First-principles data

When a H interstitial defect (H_{i}) in Ca2Bi2Se5 (P-3m1) (Δμ at the growth limit of lowest defect ΔH_f) is calculated with r²SCAN+rVV10 with HSE06 band edges, the formation energy at the VBM for charge state +1 is 0.57 eV and the formation energy at the VBM for charge state -1 is 2.69 eV. We ran DD-RSH-CAM on an As-for-S substitution (As_{S}) in SrS2 (I4/mcm) and found that its charge-state transition level (+/0) referenced to the VBM is 0.16 eV, its charge-state transition level (+/0) under the CBM is 2.84 eV, its charge-state transition level (0/−) referenced to the VBM is 1.19 eV and its charge-state transition level (0/−) under the CBM is 1.81 eV. When the (010) surface of Cs2MnSnTe4 (Fddd) (outermost layer 2 Te, subsurface Cs2MnSn, from the bulk band edges) is calculated with r²SCAN+rVV10, the conduction band minimum below the vacuum level is 3.92 eV. When the (211) surface of Pd3Bi2S2 (I213) (outermost layer Pd, subsurface S, Bi and Pd) is calculated with DFT-r2SCAN, the WF is 4.62 eV. We ran DFT-HSE06 on a Ca-for-Tb substitution (Ca_{Tb}) in α-Tb2S3 (4c (0.19, 0.25, 0.5)) (remark: 4f levels left out) and found that its charge-state transition level (+/−) referenced to the VBM is 0.30 eV and its charge-state transition level (+/−) under the CBM is 1.02 eV. When a F-for-Te substitution (F_{Te}) in Cu2CdGeTe2S2 (C2) (Δμ at the growth limit of lowest defect ΔH_f) is calculated with r²SCAN with HSE06 band edges (remark: further charges may be stable), the formation energy at the VBM for charge state +1 is 0.68 eV and the formation energy at the VBM for charge state -1 is 2.12 eV. We ran DFT-r2SCAN on the (100) surface of Al8Si (I4/mmm) (ending in half a plane of Al2Si over 3 Al) and found that its perpendicular relaxation of the outermost aluminum atoms away from the slab's central plane is -0.15 Å and its perpendicular relaxation of the outermost silicon atoms away from the slab's central plane is -0.23 Å. When a dilute Sn impurity in Ba2In (Pnma) is calculated with DFT-r2SCAN (remark: it replaces In; with a chemical potential of -1.0 eV for the replaced atom), the dissolution energy from the elemental solute is -1.95 eV. We ran DFT-HSE06 on a H interstitial defect (H_{i}) in Lu6Ge4O17 (P2/c) and found that its charge-state transition level (+/−) referenced to the VBM is 3.85 eV and its charge-state transition level (+/−) under the CBM is 1.52 eV. When a Ba-for-K substitution (Ba_{K}) in K2SrP4O12 (I-4) (Δμ at the growth limit of lowest defect ΔH_f) is calculated with r²SCAN with HSE06 band edges, the midgap formation energy is 0.31 eV. When Co2NiIrAl4 (R-3m) is calculated with DFT-r2SCAN, the distance between the nearest cobalt and aluminum atoms is 2.46 Å, the distance between the nearest nickel and aluminum atoms is 2.48 Å and the distance between the nearest iridium and aluminum atoms is 2.53 Å. When the (100) surface of AgAu3Zn2 (Cmmm) (outermost layer AgAu3Zn2, subsurface AgAu3Zn2) is calculated with DFT-r2SCAN, the E_surf is 0.86 J/m2.